DFT results

With DFT (r2SCAN), we obtain for Tm6UO12 in R-3 a formation enthalpy of -3.93 eV atom⁻¹.